Simulation summary

[rev-vdW-DF2] CHC* on Al/Rh-terminated RhAl(110), supercell area of 1.01 nm²: work function (1.0 per nm²) = 4.88 eV, mean Bader charge per adsorbate (1.0 per nm²) = -1.20 e, work function (2.0 per nm²) = 4.69 eV, mean Bader charge per adsorbate (2.0 per nm²) = -1.15 e, work function (4.0 per nm²) = 4.42 eV, mean Bader charge per adsorbate (4.0 per nm²) = -1.13 e